Computed values

YCuBC (P4/nmm, #129), Co(Cu) defect, 1 of 8 replaced by r²SCAN+rVV10 (remark: doubtful: it includes the strain energy of another functional's geometry) → energy of substitution -0.16 eV
V2AlC MAX phase (P63/mmc), Cr substituting for V, 1 in 16 by DFT (r2SCAN) → energy of substitution 1.09 eV
SrRu₂O₆ (P3̄1m, #162), N(O) defect, 1 of 18 replaced by DFT-LDA (remark: doubtful: it includes the strain energy of another functional's geometry) → energy of substitution 2.97 eV
TiCoPdGa (F4̄3m, #216), In(Ga) defect, 1 of 8 replaced by DFT (PBEsol) (remark: doubtful) → energy of substitution 0.60 eV
YZrGe (I4/mmm, #139), Al(Ge) defect, 1 of 10 replaced by WC (remark: doubtful: it includes the strain energy of another functional's geometry) → energy of substitution 1.57 eV
TiMo₅IrAg (Pmm2, #25), Mg(Ag) defect, 1 of 4 replaced by DFT-LDA (remark: doubtful: it includes the strain energy of another functional's geometry) → energy of substitution -0.33 eV
AgZn₂AlO₄ (I4̄2m, #121), N(O) defect, 1 of 20 replaced by hybrid DFT (HSE06) (remark: doubtful: it includes the strain energy of another functional's geometry) → energy of substitution 4.53 eV
Rb₃LuF₆ (C2/m, #12), O(F) defect (3-fold site), 1 of 18 replaced by hybrid DFT (HSE06) → energy of substitution 4.12 eV